First-principles data

Compound & Case & Functional & Remark & Result \\
\hline
gas-phase reaction GaCl2(O2CH) → GaHCl2 + CO2 & - & transition-state theory on ωB97M(2)//PBE0-D3(BJ) & not checked against measurements & base-10 logarithm of the high-pressure limiting rate constant (in s⁻¹) at 200 °C -5.0; base-10 logarithm of the high-pressure limiting rate constant (in s⁻¹) at 300 °C -1.8; base-10 logarithm of the high-pressure limiting rate constant (in s⁻¹) at 400 °C 0.5 \\
reaction WOCl2(g) + e⁻ → WCl2⁺(g) + O(g) + 2e⁻ & - & CCSD(T)//ωB97X-D3(BJ) & not checked against measurements; some of this molecule's thresholds have a large triples correction; a ground state's spin is unsure & thermodynamic threshold energy at 0 K 15.70 eV \\
interstitial oxygen in amorphous indium gallium oxide (In:Ga = 2:1) & at a site where it rests at charge 0 as a peroxide ion, with O bonded to In at 2.15 Å, In at 2.15 Å, and O bonded to Ga at 1.93 Å, In at 2.30 Å, Fermi level at the conduction band minimum, against ½O2 & HISS & a learned potential made the glass; not checked against measurements, and a related check on crystals missed; one site in one model & formation energy of the defect in the 0 charge state 1.13 eV; formation energy of the defect in the -2 charge state -0.79 eV \\
dehydrated a-SiO2 surface carrying free OH groups (1.4 per nm²) alongside strained, exposed Si atoms & C atom (bonded to 3 H and C) of intact adsorbed acetic acid, coverage 0.69 per nm² & r2SCAN+rVV10 & one small patch, and a learned potential made the glass; the surface is metastable, as it has a lower form; at best metastable, as a reacted form is lower & d(C–H) 1.09 Å; r(C-C) 1.48 Å; vertical offset Δz from the highest non-H atom of the pre-adsorption surface 1.9 Å \\
gas-phase reaction ZnH(OH) → Zn + H2O & - & ωB97M(2)//PBE0-D3(BJ) & not checked against measurements & 298 K reaction enthalpy 32.6 kJ mol⁻¹ \\
elementary step CH3CH2OH* → CH3CH2O* + H* on EtCp-covered Ru(0001) (1.9 EtCp nm⁻²) & 1.59 nm² cell & RPBE//rev-vdW-DF2 & the reactant is unbound in this method, so this means little & activation energy from the adsorbed reactant 0.44 eV \\
single gas-phase pair of neutral Br and Ru atoms & lowest electronic state found, the interaction energy over the bare nuclei's repulsion & scalar-relativistic r2SCAN & not checked against measurements & screening function Φ(R = 1.3 Å) 0.00257; screening function Φ(R = 1.4 Å) 0.00171; screening function Φ(R = 1.5 Å) 0.00109; screening function Φ(R = 1.6 Å) 0.000634; screening function Φ(R = 1.8 Å) 7.82e-05; screening function Φ(R = 2 Å) -0.000194 \\
β-Si3N4(0001) (NH2: 6.0 nm⁻², NH: 6.0 nm⁻²) & band of the antisymmetric Si-N stretch of NH bonded to two Si (mixed with the bend of NH bonded to two Si; one mode per cell) at the reacting site after the step N-H* + MoF6 → N-MoF5* + HF, 1.5 nm² cell & rev-vdW-DF2 & not checked against measurements; the product may have lower forms; less sure, as it couples to atoms that were held & IR intensity per cell with the field normal to the surface 2.6 km/mol \\
bare TiN(100) & reaction C4H9S* → C4H9* + S* at a full inhibitor layer of butanethiol (bound by BuSH → C4H9S* + ½ H2; 5.6 per nm²), 1.78 nm² cell & transition-state theory on r2SCAN+rVV10 & this method missed its lab check on layers' densities and losses & decadic logarithm of the prefactor k0 (in s⁻¹) for the forward step at 250 °C 13.6; lg(k_forward/s⁻¹) at 250 °C -8.9 \\
clean, dimerized Si0.5Ge0.5(100) with p(2x2) dimer buckling & surface Ge atom (bonded to H and 3 Si; 0.4 Å below the adsorbate-free surface's top heavy atom) beside reacted H2S (split into SH (on Si) and H (on Ge)), coverage 0.82 per nm² & PBEsol ΔSCF on r2SCAN+rVV10 geometries & its lab check passed, but had no case like this; one random arrangement of the alloy; a 3p hole stands in for the 3d one; other products may be lower & Ge 3d5/2 core-electron binding energy (CEBE) from the adsorbate-free substrate's vacuum level on a scale anchored to one measured line 34.11 eV; Ge 3d5/2 core-level shift with respect to the substrate line 0.19 eV \\
a free-standing (110) film of 8 cation layers cut from monoclinic (P21/c) ZrO2 & 2×1 cell, bare & r2SCAN+rVV10 & not checked against measurements; the k-mesh can miss a band edge & EA (bulk band edge, mean of both faces) 1.94 eV \\
RuAl (110) surface, bare before adsorption, with 12.0 × 10¹⁴ I atoms/cm² adsorbed & reaction I(g) → I(surface), 1.00 nm² cell & RPBE//r2SCAN+rVV10 & r2SCAN+rVV10 missed its lab check; a rebuilt layer, which a real surface needn't reach; r2SCAN+rVV10's magnetism here may be an artefact & mean differential reaction energy over the range from zero to this coverage -1.66 eV \\
gaseous MoF5(NH2) & name: amidopentafluoromolybdenum & PBE0-D3(BJ)//ωB97X-D3(BJ) & not checked against measurements & vertical ionization energy 11.56 eV; adiabatic IE 10.23 eV; electron affinity (vertical) 2.75 eV; EA (adiabatic) 3.50 eV; vertical electron detachment energy of the anion 3.94 eV \\
an O vacancy with 2 N in place of 2 O beside it near the interface of amorphous HfO2 on amorphous In2O3 & 0.6 Å into the amorphous In2O3 from interface 1 & HSE06 hybrid DFT & one site in one model; one charge is only metastable; the glass itself may hold the carrier; includes a wider rearrangement of the stack; an unsure charge correction; this method missed its lab check & thermodynamic transition level ε(+2/+1) relative to the valence band maximum of amorphous In2O3 2.71 eV; thermodynamic transition level ε(+2/0) relative to the valence band maximum of amorphous In2O3 2.69 eV \\
gaseous IrCp(chd) & name: (1,3-cyclohexadiene)(cyclopentadienyl)iridium & binary-encounter-Bethe (BEB) theory on Hartree-Fock orbitals with an ωB97M-V threshold & not checked against measurements; Hartree-Fock's electronic state may differ from DFT's & electron-impact TICS at 8 eV 0.202 Å²; electron-impact TICS at 10 eV 1.04 Å²; electron-impact TICS at 12 eV 2.69 Å²; electron-impact TICS at 15 eV 5.88 Å²; electron-impact TICS at 20 eV 12.2 Å²; electron-impact TICS at 30 eV 21.6 Å² \\
gaseous SnCl3Br & - & PBE0-D3(BJ) & - & molecular dipole moment 0.56 D; orbital energy of the HOMO -9.29 eV; calculated HOMO–LUMO gap 6.03 eV; E_ZPVE 11.7 kJ mol⁻¹; standard molar entropy S°_m(298 K) 385 J/(mol K); harmonic wavenumber of the strongest infrared band 399 1/cm \\